DFT results

Calculations on rhombohedral LaH2I [R-3m] with rev-vdW-DF2 yield a lowest optical phonon at the zone centre (negative if imaginary) of 35.97 cm⁻¹.
With HSE06 hybrid DFT, we obtain for Ti2Ni4SnGa [P4/mmm] a lowest optical phonon at the zone centre (negative if imaginary) of 79.77 cm⁻¹.
With DFT (PBEsol), we obtain for orthorhombic Al2Co3Pt3 [Pmmm] a lowest optical phonon at the zone centre (negative if imaginary) of 67.55 cm⁻¹.
With PET-MAD-S 1.6 (machine-learned potential), we obtain for orthorhombic Sn4S3Te [Cmmm] a lowest optical phonon at the zone centre (negative if imaginary) of -116.1 cm⁻¹.
With DFT-LDA, we obtain for hexagonal TaLiO2 [P63/mmc] a lowest optical phonon at the zone centre (negative if imaginary) of 55.53 cm⁻¹.
With rVV10, we obtain for monoclinic Ge6H22N2O6P2 [P21/c] a lowest optical phonon at the zone centre (negative if imaginary) of 23.54 cm⁻¹.
With DFT (PBEsol), we obtain for C15 PbAu2 (-1.5% biaxial strain in the (001) plane) a lowest optical phonon at the zone centre (negative if imaginary) of -28.96 cm⁻¹.
With SevenNet-l3i5+D3(BJ) (machine-learned potential), we obtain for rhombohedral TiSHBr [R3m] a lowest optical phonon at the zone centre (negative if imaginary) of 127.4 cm⁻¹.
Calculations on tetragonal Pb2Co2Ba [I4/mmm] with PET-OMat-S (machine-learned potential) yield a lowest optical phonon at the zone centre (negative if imaginary) of 20.65 cm⁻¹.
Calculations on CaTaN2 [I41/amd] with DFT (PBEsol) yield a lowest optical phonon at the zone centre (negative if imaginary) of 76.06 cm⁻¹.
With r2SCAN meta-GGA, we obtain for rhombohedral SnAg4 [R-3m] a lowest optical phonon at the zone centre (negative if imaginary) of 29.00 cm⁻¹.
Calculations on tetragonal Pd2Hf5 [I4/mmm] with PET-OMat-S (machine-learned potential) yield a lowest optical phonon at the zone centre (negative if imaginary) of 52.04 cm⁻¹.
Calculations on orthorhombic Co5PtPd2 [Cmmm] with EAM (force field) yield a lowest optical phonon at the zone centre (negative if imaginary) of 77.33 cm⁻¹.
Calculations on TiIrCuIn [F-43m] with optPBE-vdW yield a lowest optical phonon at the zone centre (negative if imaginary) of 94.55 cm⁻¹.
Calculations on tetragonal TiSiC2 [P-4m2] with r2SCAN meta-GGA yield a lowest optical phonon at the zone centre (negative if imaginary) of 274.9 cm⁻¹.
With PET-OMat-S (machine-learned potential), we obtain for Ta5C4N [R-3m] a lowest optical phonon at the zone centre (negative if imaginary) of 62.00 cm⁻¹.